Calculated properties

Compound, Space group, System, Functional, Remark, Result
"InGaZnO4 (amorphous, low density, 4.75 g/cm³)", -, "O atom (neighbours Ga at 1.80 Å (which has 3 O), Zn at 1.89 Å (4 O), Zn at 1.96 Å (4 O); 2.88 Å from the defect) at an O vacancy holding one H (charge 0; as H on metal; the missing O was bonded to 1 Ga and 3 Zn; nearest metals Ga at 1.6 Å, Zn at 1.8 Å, Zn at 2.2 Å, Zn at 3.7 Å and Zn at 3.8 Å)", HSE06 on r2SCAN geometries, a learned potential made the glass; this form is never the stable one in HSE06, site-projected s spin magnetisation (PAW sphere) 0.008 electrons; p contribution to the atom's net spin in its projector augmented-wave (PAW) sphere 0.077 electrons
Ru in place of one Pt atom 4.0 Å below the Si-terminated PtSi(011) surface, -, axes b < a < c, rev-vdW-DF2, -, Ru height above the topmost atoms of the clean surface -3.94 Å; Ru displacement from the ideal lattice site 0.03 Å; shortest Ru–Si distance 2.36 Å; shortest Ru–Pt distance 2.88 Å; Bader charge on Ru -0.70 e; largest shift in a host atom's position 0.12 Å
aqueous cleavage of the B-O bond of B(OH)2-OPO(OH)2 (a cluster model of borophosphosilicate glass) by HF, -, "3 extra explicit H2O, [etchant] = 1 M, associative pathway", r2SCAN-D4/SMD//B3LYP-D4, this method missed its lab check, Gibbs energy of activation at 25 °C taken as the largest increase from the reactants or any preceding minimum 24.8 kJ mol⁻¹; common logarithm of the transition-state theory (TST) rate per bond per second in 1 molar etchant at 25 °C 8.4
SiHF_ads on rhodium (111), -, -, rev-vdW-DF2, -, nearest-neighbour Si_ads–Rh_surf distance 2.32 Å; d(F–Si) in the adsorbate 1.63 Å; d(Si–H) in the adsorbate 1.50 Å
a-Si3N4 slab terminated by NH2 (4.3 nm⁻²) and NH (4.3 nm⁻²), -, "reaction [C2H3O2]* + Hf(NO3)4 → NO3* + [C2H3O2]Hf(NO3)3 at a full inhibitor layer of acetic acid (bound by AcOH + NH2* → C2H3O2* + NH3; 4.3 per nm²), 1.16 nm² supercell", ωB97M-V//r2SCAN+rVV10, "not checked against measurements; from a constrained structure, not a true saddle; its edge-sharing tetrahedra may be unusually reactive; one patch of a glass that a learned potential made; the slab has a lower form", ΔETS (vs. separated reactants) 1.21 eV; activation barrier relative to the adsorbed state 2.59 eV
"Si(100)-(2×1), with one H on each dimer atom", -, "etch step (*O)2(*SiH)SiF + HF(g) + H2O(g) → (*O)(*SiH)SiF2 + *OH + H2O(g) (HF breaking the Si-O back bond, with H2O as the proton's relay; O inserted in two of its back bonds), 1.18 nm² cell", r2SCAN+rVV10, not checked against measurements, total binding energy of the two coadsorbed reactants relative to the free molecules and surface (negative if bound) -0.91 eV; ΔE_rxn with reactants and products at infinite separation -0.62 eV; ΔE (separated reactants → adsorbed products) -0.95 eV; desorption energy E_des of the volatile product 0.33 eV
an interstitial H2 molecule in amorphous In-Ga-Zn oxide (In:Ga:Zn = 2:3:1), -, -, HISS, a learned potential made the glass; not checked against measurements, scatter (one standard deviation) among sites beside voids of the lowest single-step reaction barrier from H2 to one H on a metal atom and an OH group in charge state 0 0.30 eV; standard deviation of the lowest single-hop H2 migration barrier over void-adjacent sites in charge state 0 0.51 eV
HfO2, Pca21, Mn on Hf's site, r2SCAN meta-GGA, -, number of unpaired electrons in the +1 charge state 2; number of unpaired electrons in the 0 charge state 3; number of unpaired electrons in the -1 charge state 4; number of unpaired electrons in the -2 charge state 5; Mn local moment for q = +1 (PAW sphere) 2.87 Bohr magnetons; Mn local moment for q = 0 (PAW sphere) 2.93 Bohr magnetons
NiAl(110) (clean surface), -, "C atom (bonded to 2 O and C) of intact adsorbed EtCOOH, areal coverage of 1.08 per square nanometer", RPBE ΔSCF on r2SCAN+rVV10 geometries, not checked against measurements, "ΔEB(C 1s) relative to C bonded to 2 O and C in C2H5COOH(g), after adding the adsorbate-free surface's work function Φ -2.53 eV"
F⁻-induced Si–O bond scission in the SiO2 model cluster Si(OH)3-OSi(OH)3 in water, -, "1 further explicit water, etchant at 1 mol/L, associative path", ωB97M-V/SMD//B3LYP-D4, "this method missed its lab check; with so few waters the separated reactants lie too high, so the etchant seems too reactive", "G_rel of the reactant complex (RC) at 25 °C, with the infinitely separated reactants set to zero -37.7 kJ mol⁻¹; Gibbs free energy change at 25 °C from the separated reactants to transition state 1 (Si-F bond-forming step) -11.5 kJ mol⁻¹; Gibbs free energy of the intermediate (adduct) relative to the separated reactants at 25 °C -26.3 kJ mol⁻¹; ΔG(isolated reactants → transition state 2) for cleavage of the Si–O bond at 25 °C 9.7 kJ mol⁻¹; product-complex free energy at 25 °C, referenced to the free reactants -11.0 kJ mol⁻¹"
bare Cu2O(111), -, "ordered monolayer of the thiol C2H6S (R-SH → RS* + H*, R = ethyl, H* on a surface anion), 3.23 molecules per nm², 1 per cell", BEEF-vdW on rev-vdW-DF2 geometries, this kind of calculation missed its lab check; such changes were mostly too negative; a non-stoichiometric surface may be more stable; includes a rearrangement of the surface, "vacuum level shift ΔE_vac on coating, excluding band bending -0.70 eV"
Ti(HBr)NBr2 adsorbed on N/Ti-terminated TiN(100), -, -, optB88-vdW//rev-vdW-DF2, "the same calculation in rev-vdW-DF2 missed its lab check; a bond is so stretched that an adsorbate may be little more than its pieces; some starts fell apart, so it may be short-lived", "E_f (vs. Ti(s), HBr(g), NH3(g), H2(g)) -5.62 eV"